Computed values

1. vacuum-separated Hf0.5Zr0.5O2 (001) slab containing 6 cation planes and constructed from the non-centrosymmetric orthorhombic structure (space group Pca2_1), polar axis ∥ c, Hf–Zr alternating planes, 1×2 cell, 2(OH⁻ on +P face + H⁺ on −P face), 2 Ga on Hf and 1 V_O per 53 Å² cell, dopants away from both surfaces in the middle layers: r²SCAN on r²SCAN+rVV10 geometries (remark: not checked against measurements; the doped film is only metastable; includes a lasting rearrangement of the host; includes a rearrangement of a face) E_sol per Ga (β-Ga2O3 → monoclinic HfO2) 0.676 eV per Ga